DFT results

According to r2SCAN on HSE06 geometries, the point defect Ru_Zr in monoclinic ZrO₂ (q = 0, S = 1, approximate C1 symmetry) has a net spin magnetization summed over all O sites of 0.44 electrons, a net spin magnetization summed over all Ru sites of 1.52 electrons and a net spin magnetization summed over all Zr sites of 0.03 electrons. According to ωB97M-V/SMD//B3LYP-D4 with 12 explicit outer waters, the aqueous equilibrium [Ba(C2O4)(H2O)8] ⇌ [Ba(C2O4)(OH)(H2O)6]⁻ + H2O + H⁺ (ligand, in any protonation state: oxalate) (remark: this method missed its lab check; the method's mean absolute error on like measurements is 1.6 log units) has a pKa value at 25 °C of 15.7 and a standard free energy of reaction (ΔG°_r, 25 °C) of 89.9 kJ/mol.